{"compound": "near-interfacial V_O defect with one H atom added, a-HfO2 on a-SiO2", "system": "a-HfO2 side of interface 1, d = 2.7 Å", "method": "TASK", "remark": "one site in one model; a metastable level in HSE06; the glass itself may hold the carrier; includes a wider rearrangement of the stack; the same calculation in HSE06 missed its lab check", "transition level above valence band of amorphous HfO2 (0/-1) [eV]": 4.46}